Computed values

At the DFT-r2SCAN level, grain-boundary O in bcc Mo, S3 (111)[1-10] symmetric tilt boundary (minimum-energy interstitial configuration, one solute per 0.69 nm²) (remark: this method missed its lab check) shows an impurity segregation energy, bulk Mo interstitial site as zero (negative = exothermic segregation) of -2.67 eV.
According to DFT-r2SCAN, O-segregated Mo(110)/TiN(001) coincidence interface (area per solute 0.84 nm², supercell with 12:10 surface cells, rotation angle 26.2°, in-plane strains in TiN of -1.9% and -4.1%) (remark: not checked against measurements; an idealized interface, with no sites tried inside the TiN) has a segregation energy from interstitial solution in bulk molybdenum to the energetically most favourable site (negative if bound) of -2.72 eV.
According to RPBE, N at the coincidence interface of Mo(110) with Ru(0001) (one solute atom per 1.05 nm², matched at 15:16 surface cells, rotated by 24.7°, Ru strained by 3% and 0.9%) (remark: not checked against measurements; an idealized interface, with no sites tried inside the Ru) has a segregation energy from interstitial solution in bulk molybdenum to the energetically most favourable site (negative if bound) of -0.76 eV.
At the DFT-PBEsol level, C at the Mo/TaN coincidence phase boundary, (110) plane of Mo against the Ta-terminated (0001) plane of WC-type TaN (area per solute 1.05 nm², supercell with 15:14 surface cells, rotation angle 0.4°, in-plane strains in TaN of 1.4% and -0.7%) (remark: not checked against measurements; an idealized interface, with no sites tried inside the TaN) shows a segregation energy from interstitial solution in bulk molybdenum to the energetically most favourable site (negative if bound) of -2.12 eV.